DFT-PBEsol predicts that SnSi₂S₆ (C2) has a volume of 22.9 Å³ per atom.

DFT-PBE predicts that the (111) facet of vacancy-ordered double perovskite Cs₂SnI₆ (13.9 Å thick) has a surface energy of 0.04 J/m².

rigid-ion Morse (force field) predicts that Sn3SiO8 (P2) has a bulk modulus of 215 GPa.

DFT (LDA) predicts that the (110) facet of NiH (Fm3̄m) (11.7 Å thick) (remark: doubtful: it includes the strain energy of another functional's geometry) has a surface energy of 2.13 J/m².

DFT-PBE gives the (010) facet of ordered Cd₀.₆Zn₀.₄S (Cm) (8.1 Å thick) an electron affinity of 4.16 eV.

LAK gives NiRh2Te4 (Cm) a calculated band gap of 0.00 eV.

PBE0+D3(BJ) gives BaSrZrSnO₆ (I4/mmm) a calculated band gap of 4.99 eV.

DFT-HSE06 gives Ge₂Bi₂Te₅ (Cm) (remark: doubtful: the step to a band edge, which was taken from another method's bands, may not hold here) a calculated band gap of 0.43 eV.

DFT-PBEsol predicts that ZrTaNbMo₃C₆ (Pm) (remark: doubtful: the cell and its end members may not have kept one structure) has an energy of mixing from ZrTa2Mo3C6 and ZrNb2Mo3C6 in the P2/m structure of -0.480 meV/atom.

MACE-MPA-0 (machine-learned potential) predicts that GeTiO₃ (R3̄) (remark: doubtful: it includes the strain energy of another functional's geometry) has an energy of formation of -2.42 eV per atom.

DFT (LDA) gives SiGe5N8 (Pm) a calculated band gap of 2.53 eV.

MACE-MPA-0 (machine-learned potential) predicts that S_N in a sheet of BN (substitution level 1/16) has a substitution energy of 3.35 eV.

PET-OMat-S+D3(BJ) (machine-learned potential) gives ordered Cd₀.₅Mg₀.₂₅Hg₀.₂₅S₀.₅Te₀.₅ (Cm) a volume of 29.2 Å³ per atom.

DFT-PBE predicts that the (100) facet of Al₃NAs₂ (I4̄m2) (7.5 Å thick) has an ionization potential of 4.68 eV.

DFT (LDA) gives Sb_Sn in ordered Si₀.₅Ge₀.₂₅Sn₀.₂₅ (P4̄m2) ((001)-oriented, in-plane biaxial strain of +2%, 1 of 8 sites doped) (remark: doubtful: it includes the strain energy of another functional's geometry) a substitution energy of 0.53 eV.

DFT-HSE06 gives the (110) facet of 3C-GaP (7.8 Å thick) an electron affinity of 3.85 eV. In the lab, the (110) surface of GaP (F-43m) shows an electron affinity of 3.45 eV (single crystal, (110) face, cleaved surface, approximate preliminary value, photoemission).